Computed values

formula	space group	case	theory	remark	result
β-Si3N4	-	phosphorus–phosphorus defect pair (PSi–PSi), q = -1, S = 1/2, approximately C1 symmetry	DD-PBE0 on HSE06 geometries	this charge is never the stable one	N↑ − N↓ summed over all N atoms 0.32 electrons; N↑ − N↓ summed over all P atoms 0.58 electrons; N↑ − N↓ summed over all Si atoms 0.11 electrons
wurtzite ZnO	P63mc	N on O's site next to a vacancy of O, charge +2, spin 1/2, about Cs symmetry	r²SCAN on HSE06 geometries	-	N↑ − N↓ summed over all N atoms 0.59 electrons; N↑ − N↓ summed over all O atoms 0.26 electrons; N↑ − N↓ summed over all Zn atoms 0.16 electrons
Si2N2O	Cmc21, No. 36	oxygen vacancy (VO), Q = +1, S = 1/2, point group ~Cs	r²SCAN on HSE06 geometries	this charge is never the stable one	N↑ − N↓ summed over all N atoms 0.34 electrons; N↑ − N↓ summed over all O atoms 0.03 electrons; N↑ − N↓ summed over all Si atoms 0.63 electrons